PBEsol gives PtNiGeSi (P21) ((100) plane strained biaxially by +3%) a cell volume per atom of 14 Å³/atom.
PBE predicts that ordered Cd0.5Zn0.5Te (P-4m2) (uniaxial strain ∥ [001]: +1.6%) has a lowest zone-centre optic mode frequency (negative when imaginary) of 46.95 1/cm.
PBEsol gives RbYOS (Pmm2) a computed band-gap energy of 1.4 eV.
revPBE predicts that Ga2AlN3 (P3m1) (uniaxial strain ∥ [0001]: +0.8%) has a cell volume per atom of 12 Å³/atom.
PBE gives a free-standing 2D crystal of ordered BiBr1.5I1.5 (+2.4% in-plane uniaxial strain perpendicular to the shortest lattice vector) a lattice parameter a of 7.525 Å, a b lattice parameter of 13.50 Å, a mean nearest-neighbour (NN) spacing of 2.973 Å, a geometric thickness (center to center of the outermost atoms) of 3.749 Å, a minimum first-shell coordination distance d_min of Br of 2.894 Å and a maximum distance from Br to its first-shell neighbors of 2.947 Å.
PBEsol predicts that gamma-HMnO2 (P21/c) (remark: not the ground state) has a shortest Mn–X distance (X any atom) of 1.917 Å.
BLYP gives L12 Pt3Ni (Pm-3m) an electronic density of states near the Fermi level (within about 0.2 eV) of 1.767 states/eV per atom, an avg. Fermi velocity vF of 2.915 10⁵ m/s, a G_Hill of 56.35 GPa, a VRH-averaged elastic modulus E of 154.2 GPa, an elastic modulus C11 of 243.2 GPa and an elastic modulus C12 of 170.0 GPa.
SCAN gives a free-standing 2D crystal of molybdenum diselenide an ionization energy of 5.5 eV.
PBE gives RuIr2Ni (P3m1) (remark: doubtful: it includes the strain energy of another functional's geometry) a formation enthalpy of 0.1 eV per atom.
r2SCAN predicts that ordered SrZr0.5Ti0.5O3 (I4/m) (uniaxial strain ∥ [110]: -0.75%) has a cell volume per atom of 13 Å³/atom.
r²SCAN+rVV10 gives Hf2Ti5N7 (C2/m) (C2/m ordering, 43% unlike pairs) a computed band-gap energy of 0.0 eV.
revPBE+D3 predicts that β-cesium chloride (uniaxial strain ∥ [110]: -1%) has a strain energy of 0.238 meV atom⁻¹ and a uniaxial normal stress (compression negative) of -0.170 GPa.
PBE predicts that Ti4Hf4CN7 (Amm2) (under 5 GPa pressure) has an electronic density of states near the Fermi level (within about 0.4 eV) of 0.327 states/eV per atom.
PET-MAD-S 1.6 (machine-learned potential) gives In3PSb2 (I-4m2) ((001) plane strained biaxially by +1%) a lowest zone-centre optic mode frequency (negative when imaginary) of 42.41 1/cm.
HSE06 gives Ga2BAs3 (P3m1) a computed band-gap energy of 0.5 eV.
PBE predicts that FeNi2TeO6 (R3) has a cell volume per atom of 11 Å³/atom.